Computed values

bare α-quartz SiO2(0001), closed by siloxane bridges, recoil ejection of O from the surface, kick 25° from the outward normal at a random open azimuth to the O atom, which has 2 O-Si bonds to the surface and is outermost, 1.44 nm² cell at 0 K, one trajectory after a recoil of 11.57 eV | r²SCAN molecular dynamics | restoring force on O at 5.47 fs 6.67 eV/Å | restoring force on O at 11.01 fs 7.40 eV/Å | restoring force on O at 20.35 fs 1.61 eV/Å | restoring force on O at 33.13 fs 0.67 eV/Å | restoring force on O at 50.49 fs 0.02 eV/Å | restoring force on O at 66.17 fs 0.09 eV/Å